{"compound": "amorphous InGaZnO4", "system": "O atom (neighbours Ga at 1.89 Å (which has 4 O), Ga at 1.90 Å (4 O), In at 2.28 Å (6 O)), defect-free, quenched sample 5, 1 eV broadening, energy scale calibrated to ZnO's measured peak", "method": "r2SCAN with half a core hole", "remark": "such values missed their lab check; a learned potential made the glass", "oxygen K-edge photoabsorption onset (defined by σ reaching 0.25 Mb) [eV]": 532.35, "spectral centroid Ec of the oxygen K-edge absorption in the range 528 to 548 eV [eV]": 538.75, "energy position of peak 1 of 3 in the O K-edge X-ray absorption near-edge structure [eV]": 534.8, "hν at the 2nd of 3 O K-edge absorption maxima [eV]": 538.7, "energy position of peak 3 of 3 in the O K-edge absorption spectrum [eV]": 545.5}